Calculated properties

At the ωB97X-D3(BJ) level, gaseous [ZnBr2]2 (name: zinc dibromide dimer) shows a Zn-Zn distance of 3.175 Å and a shortest Zn-Br distance of 2.247 Å.

According to r2SCAN, a free-standing [2-1-10] nanowire (d = 0.6 nm) of hexagonal tungsten monocarbide (WC) in P-6m2 (8 atoms per repeat, as W4C4) has a mean change in bond length on relaxing from the ideal cut of -5.0 % and a largest distance between nuclei across the wire of 5.3 Å.

According to PBEsol on rescaled r2SCAN geometries, an extra F atom in amorphous Mo2C (in one cell, at the highest saddle of the easiest endless path, with nearby atoms Mo 2.04, Mo 2.06, Mo 2.24, Mo 2.36, Mo 2.49 Å away, without zero-point energy) (remark: not checked against measurements; a most stable site has a host atom moved to another place, and a lower one may have been missed; an unconverged hop may be higher; for H in metallic glasses such barriers are mostly above the measured ones; a learned potential made the glass) has an activation energy of diffusion of 1.78 eV.

At the rev-vdW-DF2//r2SCAN+rVV10 level, C6H6 adsorbed on bare Cu(111) (0.88 nm² cell) (remark: this method missed its lab check on desorption) shows a molecular adsorption energy (negative if bound) of -0.54 eV.

At the harmonic transition-state theory on RPBE//rev-vdW-DF2 level, the reaction CH2C* → CH2* + C* on Co/Si-terminated CoSi(100) (remark: the surface itself rearranges) shows a log10 of the backward rate constant in s⁻¹ (300 °C, per site at unit coverages) of 6.3.

According to B3LYP-D4/C-PCM, the second transition state in the aqueous cleavage of the Ge-F bond of Ge(OH)3-F by water (3 further explicit waters, in pure water, associative path; at this point: H transfer) has a Ge-F distance (bond to the leaving group) of 1.869 Å and a magnitude of the imaginary frequency of 529 cm-1.

According to PBEsol ΔSCF on r2SCAN+rVV10 geometries, a surface O atom (bonded to Zr, and to Zr of the adsorbate; 0.4 Å above the adsorbate-free surface's top heavy atom) beside the adsorbed product of the step O-Zr(C5H5)(NMe2)2* + O3 → O-Zr(NMe2)2(C5H5O3)* (earlier: ZrCp(NMe2)3 binds at O-H and loses NMe2 as HNMe2) on surface-hydroxylated m-ZrO$_2$(-111) (4.5 OH_br/nm²) (coverage 0.75 per nm²) (remark: its lab check passed, but had no case like this; the product may have lower forms) has a core-level O 1s binding energy (from the vacuum level of the adsorbate-free surface, calibrated to one measured line) of 534.62 eV and a core-level O 1s binding-energy shift (relative to the substrate's own line) of -0.21 eV.

According to rev-vdW-DF2 on r2SCAN+rVV10 geometries, the reaction Si-N + NH3 → Si-NH2 + H-N of one molecule with one Si-N bond in amorphous SiBCN network in which 8% of the atoms are hydrogen (simulation cell Si$_{28}$B$_{24}$N$_{54}$C$_8$H$_{10}$) (at one 1.84 Å bond picked for a low transition state and for a low product, with the attacked Si bonded to 4 N, and the leaving N to 3 Si at angles of 108° and 129° to the bond) (remark: the same calculation in r2SCAN+rVV10 missed its lab check on reaction energies; the glass is a bond-switching model; this glass's gap and easiest reactions may be those of defects) has a reaction energy (from the free gas and the empty glass, negative if favourable) of -1.41 eV.